DFT results

| Crystal | Symmetry | System | Method | Remark | Result | expt. |
|---|---|---|---|---|---|---|
| Ti2Nb2VN5 | P3m1 | - | PET-OMAD-S (machine-learned potential) | - | formation energy per atom -1.5 eV/atom | - |
| monoclinic Sc2GaAlN4 | P2/m | +2% uniaxial deformation along [100] | B3PW91 | - | theoretical direct band gap 2.688 eV | - |
| GaInSSe | R3m | - | HISS | - | theoretical VBM–CBM gap 0.0 eV | - |
| monoclinic Na2SnO3 | C2/c | - | r2SCAN | - | formation energy per atom -1.8 eV/atom | Na2SnO3 (phase not stated): formation enthalpy -1154 kJ/mol |
| Sn2PbSi | P-6m2 | -3% uniaxial strain along [0001], other dimensions held | PBEsol | - | E_strained − E_unstrained 8.172 meV/atom; longitudinal stress in uniaxial tension (+) or compression (−) -2.841 GPa | - |
| tetragonal CaMgGa3 | I-4m2 | constrained to the CaZnGa3 lattice | LDA | - | density of states N(E) averaged over approximately E_F ± 0.2 eV 0.217 states/eV per atom | - |
| tetragonal Ba2LuO3F | P4/nmm | - | SOGGA | - | mean atomic volume 17 Å³ per atom | - |
| Be2Mg2Se3Te | R3m | +2% uniaxial strain along [1-100] | PBEsol | - | mean atomic volume 23 Å³ per atom | - |
| cubic ScZrRuIr | F-43m | - | r²SCAN+rVV10 | - | theoretical VBM–CBM gap 0.0 eV | - |
| monoclinic Hf5S | C2/m | - | r2SCAN | - | mean atomic volume 21 Å³ per atom | - |
| trigonal CaAl2C2 | P-3m1 | (0001) plane strained biaxially by -2.4% | mBEEF | - | mean atomic volume 12 Å³ per atom | - |
| trigonal NiCuBi2 | P-3m1 | - | HSE06 | - | density of states N(E) averaged over approximately E_F ± 0.2 eV 0.314 states/eV per atom; average Fermi velocity 9.234 10⁵ m/s; polycrystalline shear modulus in the Voigt-Reuss-Hill approximation 32.76 GPa; E_VRH 86.91 GPa; C11 128.4 GPa; C12 70.40 GPa | - |
| triclinic CuAgIn2Se2Te2 | P1 | - | r2SCAN | - | longest In–X distance (X = first-shell neighbor) 2.821 Å | - |
| tetragonal SrSnN2 | I-42d | - | mBEEF | - | harmonic average of the effective mass of holes over crystal directions 0.944 m0 | - |
| tetragonal HfTiSi | I4/mmm | - | MACE-MPA-0 (machine-learned potential) | without LO-TO splitting | maximum zone-center phonon frequency (no LO-TO splitting) 332 1/cm | - |
| orthorhombic MgZrNi2 | Immm | - | HISS | - | density of states N(E) averaged over approximately E_F ± 0.4 eV 0.521 states/eV per atom | - |
| HgPb3Se3Te | R3m | - | PBEsol | - | elastic-constant Debye temperature T_D 120.9 K | - |
| rhombohedral In4Se3S | R3m | (0001) plane strained biaxially by -1% | LDA | - | mean atomic volume 27 Å³ per atom | - |
| tetragonal SrAlSi | I4_1md | constrained to the SrGaSi lattice | r2SCAN | - | electron-phonon resistivity at 300 K 70 micro-ohm cm | - |
| trigonal AgAuIn2 | P-3m1 | - | PET-OMat-S (machine-learned potential) | without LO-TO splitting | maximum zone-center phonon frequency (no LO-TO splitting) 148 1/cm | - |
| tetragonal PdRu7Si4 | I-42m | constrained to the PdPt7Si4 lattice | PBEsol | - | density of states N(E) averaged over approximately E_F ± 0.4 eV 1.191 states/eV per atom | - |
| tetragonal CaIrRuGe2 | I-4m2 | - | r2SCAN | - | formation energy per atom -0.7 eV/atom | - |
| tetragonal Cu2MnSiSe4 | I-42m | (001) plane strained biaxially by +0.8% | SevenNet-0 (machine-learned potential) | - | lowest optical-branch frequency at the BZ center (negative for an imaginary mode) 49.46 1/cm | - |
| Zr2PtPdGe2 | P-6m2 | - | PBEsol | - | mean atomic volume 17 Å³ per atom | - |